Calculated properties

MnCoPtNi (space group Pmm2), +0.5% biaxial strain in the (100) plane by TPSS => DOS near EF (about ±0.2 eV) 0.839 states/eV per atom, ⟨vF⟩ 2.926 10⁵ m/s, degree of spin polarisation around EF -28.00 %, largest on-site spin moment 3.319 μ_B
ordered Zr0.75Ti0.25N (space group Pmmm), (010) in-plane biaxial strain of -1.6% by DFT (LDA) => DOS near EF (about ±0.2 eV) 0.364 states/eV per atom
CZTSe (space group P4mm) by rev-vdW-DF2 => DOS near EF (about ±0.2 eV) 0.486 states/eV per atom
HfNiSi2 (space group P4/mmm) by DFT-PBE => DOS near EF (about ±0.2 eV) 0.479 states/eV per atom, ⟨vF⟩ 5.077 10⁵ m/s
CaSbCl (space group Fmmm) by DFT (LDA) => DOS near EF (about ±0.2 eV) 0.137 states/eV per atom
CoCu3 (space group R-3m) by DFT-PBE => DOS near EF (about ±0.2 eV) 0.666 states/eV per atom, ⟨vF⟩ 4.344 10⁵ m/s, degree of spin polarisation around EF -52.82 %, largest on-site spin moment 1.683 μ_B
yttrium tritelluride (space group Cmcm), +1.5% [010]/[001] shear strain by vdW-DF-C09 => DOS near EF (about ±0.2 eV) 0.240 states/eV per atom
ordered Ru2Si0.5Ge0.5 (space group P-6m2) by DFT-PBEsol => DOS near EF (about ±0.2 eV) 1.419 states/eV per atom, degree of spin polarisation around EF -21.36 %, largest on-site spin moment 0.431 μ_B